Computed values

CCSD(T)//ωB97X-D3(BJ) run on gas-phase electron-impact dissociative ionization e + SOCl → SO⁺ + Cl + 2e (remark: not checked against measurements) finished: thermochemical threshold at 0 K = 12.51 eV